[r²SCAN+rVV10] tetragonal (P42/nmc) phase of Hf0.5Zr0.5O2 with cation-site Sc on 6.25% of cation sites and anion-site H on 3.12% of anion sites, 0 GPa, Hf15Zr15Sc2O62H2 quasirandom supercell, single configuration: mean Bader charge of Sc = 2.12 e, mean Bader charge of Hf = 2.73 e, mean Bader charge of Zr = 2.69 e, mean Bader charge of O = -1.36 e, mean Bader charge of H = -0.62 e
[r²SCAN+rVV10] Sc-substituted Pbca Hf0.75Zr0.25O2 (antipolar orthorhombic), Sc/(all cations) = 12.5%, compensating O vacancy site fraction = 3.12%, 0 GPa, Hf21Zr7Sc4O62 quasirandom supercell, single configuration: mean Bader charge of Sc = 2.12 e, mean Bader charge of Hf = 2.72 e, mean Bader charge of Zr = 2.68 e, mean Bader charge of O = -1.36 e